Computed values

* SnC2SiO8 (Imm2): r²SCAN+D3(BJ) mh* (harmonic average over directions) 2.597 mₑ